[optB88-vdW] Sr2Sn4Sb3As (space group Cm): mixing enthalpy with respect to R-3m SrSn2Sb2 and R-3m SrSn2As2 = 7.582 meV per atom